We ran PBEsol on In1 La1 Si1 [P63/mmc] and found that its density is 6.402 g/cm³, its mean distance to the nearest neighbour is 2.825 Å, its lattice constant a is 4.449 Å, its lattice constant c is 8.529 Å and its mean distance from the In site to its 3 nearest neighbours is 2.569 Å.
We ran r2SCAN on Pd6 W1 Zn1 [P4/mmm] and found that its density is 12.55 g/cm³, its mean distance to the nearest neighbour is 2.723 Å, its lattice constant a is 3.887 Å, its lattice constant c is 7.778 Å and its mean distance from the W site to its 12 nearest neighbours is 2.726 Å.
We ran r2SCAN on Mo1 Ni1 [Pmma] and found that its density is 9.971 g/cm³, its mean distance to the nearest neighbour is 2.581 Å, its lattice constant a is 4.251 Å, its lattice constant b is 2.604 Å, its lattice constant c is 4.653 Å and its mean distance from the Ni site to its 12 nearest neighbours is 2.623 Å.
When Sn2CAs4 [Aea2] is calculated with r2SCAN, the density is 4.526 g/cm³, the mean distance to the nearest neighbour is 2.272 Å, the lattice constant a is 7.101 Å, the lattice constant b is 16.84 Å, the lattice constant c is 6.740 Å and the mean distance from the As site to its first shell of neighbours is 2.438 Å.
We ran r2SCAN on RbNaZn2Sb2 [P-3m1] and found that its density is 4.541 g/cm³, its mean distance to the nearest neighbour is 2.929 Å, its lattice constant a is 4.513 Å, its lattice constant c is 10.01 Å and its mean distance from the Sb site to its 3 nearest neighbours is 2.612 Å.
We ran HSE06 on HgMgZn2SeTe3 [Pm] and found that its density is 5.646 g/cm³, its mean distance to the nearest neighbour is 2.636 Å, its lattice constant a is 7.555 Å, its lattice constant b is 4.395 Å, its lattice constant c is 7.655 Å and its β of the conventional cell is 108.9 °.
When Al3 In5 Ni4 [P-43m] is calculated with r2SCAN, the density is 6.907 g/cm³, the mean distance to the nearest neighbour is 2.569 Å, the lattice constant a is 5.981 Å, the mean distance from In to its 4 nearest neighbours is 2.603 Å and the mean distance from Al to its 4 nearest neighbours is 2.569 Å.
We ran r2SCAN on Pd2 Ti3 Zn1 [P4mm] and found that its density is 7.534 g/cm³, its mean distance to the nearest neighbour is 2.683 Å, its lattice constant a is 3.086 Å, its lattice constant c is 9.766 Å and its mean distance from the Ti site to its first shell of neighbours is 2.906 Å.
When Ba1 H1 P1 Sr1 [P63mc] is calculated with r2SCAN, the density is 3.688 g/cm³, the mean distance to the nearest neighbour is 2.731 Å, the lattice constant a is 5.051 Å, the lattice constant c is 10.47 Å and the mean distance from the Sr site to its first shell of neighbours is 2.516 Å.
When Ta3NbCo4Ge4 [P-43m] (+1% uniaxial strain along [110]) is calculated with HSE06, the density is 10.68 g/cm³, the mean distance to the nearest neighbour is 2.439 Å, the shortest distance from Ta to its first shell of neighbours is 2.440 Å, the longest distance from Ta to its first shell of neighbours is 2.457 Å and the mean transverse strain is -0.256 %.
When Mo2PtNi [Pmmm] is calculated with r2SCAN, the density is 13.11 g/cm³, the mean distance to the nearest neighbour is 2.574 Å, the lattice constant a is 2.670 Å, the lattice constant b is 3.983 Å, the lattice constant c is 5.310 Å and the mean distance from the Pt site to its 12 nearest neighbours is 2.741 Å.
We ran HSE06 on magnesium peroxide [Pa-3] (-1.5% [001] uniaxial strain) and found that its density is 3.338 g/cm³, its mean distance to the nearest neighbour is 1.658 Å, its shortest distance from Mg to its first shell of neighbours is 2.059 Å, its longest distance from Mg to its first shell of neighbours is 2.086 Å and its mean transverse strain is 0.358 %. Measurements on unstrained MgO2 (Pa-3) find a density of 3.3 g/cm³.
When Cs4 K2 Rb2 S1 Se3 [Fmm2] is calculated with HSE06, the density is 3.237 g/cm³, the mean distance to the nearest neighbour is 3.476 Å, the lattice constant a is 11.49 Å, the lattice constant b is 11.53 Å, the lattice constant c is 16.27 Å and the mean distance from S to its 8 nearest neighbours is 3.475 Å.
We ran HSE06 on Cu3P [Pm-3m] and found that its density is 4.304 g/cm³, its mean distance to the nearest neighbour is 2.203 Å, its lattice constant a is 4.406 Å and its mean distance from the P site to its 6 nearest neighbours is 2.203 Å. Measurements on Cu3P (Cu3As type) find a density of 7.15 g/cm³ (298 K).
We ran r2SCAN on Sr2CdPbS4 [P2/m] and found that its density is 5.059 g/cm³, its mean distance to the nearest neighbour is 2.901 Å, its lattice constant a is 7.157 Å, its lattice constant b is 4.178 Å, its lattice constant c is 7.271 Å and its β of the conventional cell is 109.8 °.
When ScIn3O6 [P-6m2] is calculated with HSE06, the density is 6.146 g/cm³, the mean distance to the nearest neighbour is 2.106 Å, the lattice constant a is 3.474 Å, the lattice constant c is 12.55 Å and the mean distance from the In site to its first shell of neighbours is 2.191 Å.